Calculated properties

- In3Ga2P4Sb (R3m, no. 160), +0.8% biaxial strain in the (0001) plane: N12 (remark: without LO-TO splitting) top optical phonon 360 cm-1
- 2H delafossite YCuO2, +2.4% shear strain between [11-20] and [1-100]: r2SCAN meta-GGA lowest optical phonon at the zone centre (negative if imaginary) 38.30 cm⁻¹, mean electronic relative permittivity 4.639, long-wavelength refractive index (mean over directions) 2.154
- SrMgAu2Si2 (P-3m1, no. 164): DFT (PBEsol) resistivity times mean free path, ρλ (in the basal plane) 15.55 10⁻¹⁶ Ω m², resistivity times mean free path, ρλ (along c) 17.85 10⁻¹⁶ Ω m², Poisson's ratio (Hill average) 0.283, longitudinal speed of sound in a polycrystal 4.145 km/s, transverse speed of sound in a polycrystal 2.280 km/s, elastic Debye temperature 279.6 K
- Mg7Sn (P-6m2, no. 187): r2SCAN meta-GGA calculated band gap 0.00 eV
- Ga2PSb (P-4m2): LDA (VWN) calculated band gap 0.00 eV
- Mo2RuRh3Si2 (I4mm): PET-OMat-S (machine-learned potential) energy of formation -0.47 eV/atom
- KAgH2 (C2/m, no. 12): vdW-DF-cx (remark: without LO-TO splitting) top optical phonon 1198 cm-1
- V2CP2 (C2/m, no. 12): HSE06+D3(BJ) lowest optical phonon at the zone centre (negative if imaginary) 183.3 cm⁻¹
- AgIn (P21/m, no. 11): DFT (PBEsol) volume 20.3 Å³/atom
- LaPtZnAl2 (I4mm, no. 107): r²SCAN-L energy of formation -0.82 eV/atom
- In3Ga2P4As (Imm2, no. 44), -1.5% biaxial strain in the (001) plane: HSE06 hybrid DFT calculated band gap 1.39 eV
- CsRbAu2Cl2F4 (Cm, no. 8): DFT (PBEsol) static permittivity 5.5
- MgCN2 (I-42d): PET-OMat-S (machine-learned potential) energy of formation -0.64 eV/atom; vs experimental value: MgCN2 (R-3m): formation enthalpy = -61 kcal/mol, or -0.661 eV/atom (298 K)
- AgZn2Ga (R3m, no. 160), +2.25% shear strain between [1-100] and [11-20]: r2SCAN meta-GGA (remark: without LO-TO splitting) top optical phonon 205 cm-1
- Sn2GeSi (P3m1): DFT (PBEsol) (remark: without LO-TO splitting) top optical phonon 322 cm-1
- Sc2NbZn (P4/mmm): PBEsol+SOC density of states within about 0.2 eV of the Fermi level 0.912 states/eV per atom, mean Fermi velocity 2.883 10⁵ m/s
- Ba3S2Te (P-3m1): AM05 mean electron mass 0.42 m_e
- Fe5Co (P-62m): RPA@PBEsol (remark: doubtful: it includes the strain energy of another functional's geometry) energy of formation 0.21 eV/atom
- Fe6BGe2 (P-62m, no. 189): HISS (remark: doubtful: the cell isn't fully relaxed) density of states within about 0.4 eV of the Fermi level 0.247 states/eV per atom, spin polarisation near the Fermi level 8.87 %, largest spin moment on one atom 3.078 μB
- Sc3RhNi2 (P4/mmm, no. 123): DFT (PBEsol) volume 15.6 Å³/atom
- SrCa3Au4As4 (C2/m, no. 12): r2SCAN meta-GGA mean distance from Sr to its 12 nearest neighbours 3.306 Å, mean distance from Ca to its 12 nearest neighbours 3.251 Å
- NbOsAs (F-43m): HSE06 hybrid DFT elastic constant C44 98.26 GPa, Poisson's ratio (Hill average) 0.330, longitudinal speed of sound in a polycrystal 5.488 km/s, transverse speed of sound in a polycrystal 2.765 km/s, elastic Debye temperature 354.9 K
- Mg3ZnCl8 (C2): DFT (PBEsol) (remark: doubtful) hole mass (harmonic mean over directions) 2.068 m_e
- CaGeTe2 (R-3m, no. 166): r2SCAN meta-GGA lowest optical phonon at the zone centre (negative if imaginary) 42.52 cm⁻¹, mean electronic relative permittivity 11.93, long-wavelength refractive index (mean over directions) 3.454
- RbBiO2 (C2/c, no. 15): r²SCAN+D3(BJ) mean electronic relative permittivity 3.817, long-wavelength refractive index (mean over directions) 1.954
- Co2AlSi2 (P-3m1): MS-PBEl volume 12.1 Å³/atom
- Pt2CuB (Imma, no. 74): HSE06 hybrid DFT density of states within about 0.4 eV of the Fermi level 0.267 states/eV per atom
- Zr2MoPd (Fm-3m, no. 225): DFT-LDA bulk modulus 176 GPa
- Mg3Zn3GeSe8 (C2/m, no. 12): SevenNet-0 (machine-learned potential) lowest optical phonon at the zone centre (negative if imaginary) -38.14 cm⁻¹
- Ca2BiTaO6 (R-3, no. 148): MS0 calculated smallest direct gap 2.544 eV
- Sr2Zn2Al (Immm, no. 71): DFT (PBEsol) (remark: without LO-TO splitting) top optical phonon 269 cm-1
- Fe3CoNi2Zn2N2 (Fmmm, no. 69): r2SCAN meta-GGA (remark: doubtful: the cell and its end members may not have kept one structure) energy of mixing from Fe2NiZnN and Co2NiZnN in the P4/mmm structure -4.180 meV/atom